## Cd6Zn4SeSTe8 (P1, #1)
mBEEF results
me*: 0.11 m_0

## BiCu2Pd9 (P4/mmm, #123), neutral antisite Bi on the Cu sublattice, 24-atom simulation cell, with respect to the elemental phases
r2SCAN+D3(BJ) results
formation enthalpy: -0.60 eV

## Cr3Nb2Si (R-3m, #166), neutral antisite Cr on the Nb sublattice, 24-site supercell
LAK results
DOS near EF (about ±0.4 eV): 0.578 states/eV per atom
spin polarization around the Fermi energy: 10.57 %
cell spin magnetic moment: 1.151 Bohr magnetons
largest local magnetic moment (spin contribution): 2.745 Bohr magnetons

## ZnMg5O6 (P-4m2, #115)
HSE06 results
lattice constant a: 5.583 Å
cell parameter along the c axis: 5.573 Å

## Li2O (Fm-3m, #225), Ni atom occupying a Li lattice site, 1 out of 32
PBEsol results
substitution energy: 4.17 eV

## CuY2As2(11-20) slab (P63/mmc, #194), slab thickness = 8.1 Å
LDA results
remark: doubtful: it includes the strain energy of another functional's geometry
E_surf: 1.61 J/m2

## In2Pt3 (P63/mmc, #194), Ni atom occupying a Pt lattice site, 1 out of 24
AM05 results
DOS near EF (about ±0.4 eV): 0.245 states/eV per atom

## AlAg3Ni (Cm, #8)
r2SCAN results
computed Eg: 0.00 eV

## InZn2Sr (R3m, #160), neutral B interstitial, 32-site supercell
r2SCAN results
largest displacement of a host atom: 1.431 Å

## ZrSiC2 (Cm, #8)
PBEsol results
DOS near EF (about ±0.4 eV): 0.125 states/eV per atom

## In7As5Sb2 (C2/m, #12), S atom occupying a Sb lattice site, 1 out of 4
PBEsol results
DOS near EF (about ±0.4 eV): 0.457 states/eV per atom

## MgMnSi (P4/nmm), (100) surface, 9.5 Å film
HSEsol results
remark: doubtful: the result may owe much to the strain of another method's geometry
largest local magnetic moment (spin contribution): 3.687 Bohr magnetons

## Ag2CuSn3 (R-3c, #167)
AM05 results
DOS near EF (about ±0.4 eV): 0.377 states/eV per atom

## CuAg3Ga2Al2Te8 (C2)
PET-OMAD-S (machine-learned potential) results
VRH shear modulus G: 18.05 GPa
E_Hill: 48.20 GPa
max. Γ phonon freq. (computed cell): 306.2 cm-1
alloy formation enthalpy from the I-42m parent compounds Cu2GaAlTe4 and Ag2GaAlTe4: 3.454 meV per atom
Poisson's ratio from the Hill-averaged bulk and shear moduli: 0.335
longitudinal sound speed in the polycrystalline material: 3.582 km/s

## trirutile Cr2TeO6(001) slab, slab thickness = 9.1 Å
r2SCAN+rVV10 results
largest local magnetic moment (spin contribution): 2.543 Bohr magnetons

## CuZrHfSi4(001) slab (Cmcm, #63), slab thickness = 7.3 Å
r2SCAN results
computed Eg: 0.00 eV

## TaHfC2(110) slab (P4/nmm, #129), slab thickness = 6.8 Å
SG4 results
DOS near EF (about ±0.2 eV): 0.249 states/eV per atom

## LaZn2GaAl, (100) film, about 10 Å thick ({100} on the underlying tetragonal axes)
r2SCAN results
DOS near EF (about ±0.2 eV): 0.518 states/eV per atom

## Cu2Ag3Co(11-20) slab (P3m1, #156), slab thickness = 8.2 Å
BEEF-vdW results
work function φ: 4.41 eV

## MgV2Cl6 (C2/m), sheet, 2 layers
r2SCAN+D3(BJ) results
remark: not the ground state; doubtful
directional harmonic mean hole mass ⟨1/mh*⟩⁻¹: 4.420 m_0

## Bi2Ti(101) slab (I4/mcm, #140), slab thickness = 8.9 Å
HSE06 results
remark: doubtful: it includes the strain energy of another functional's geometry
E_surf: 0.72 J/m2

## ZnCdMgS3(10-10) slab (P63mc, #186), slab thickness = 10.3 Å
EV93 results
valence band maximum below the vacuum level: 3.97 eV

## MgScHfFe (P4mm), (110) surface, 10.8 Å film
PBEsol results
DOS near EF (about ±0.2 eV): 0.742 states/eV per atom

## Sc2MgN(10-10) slab (P63/mmc, #194), slab thickness = 11.1 Å
PET-OMAD-S (machine-learned potential) results
E_surf: 1.35 J/m2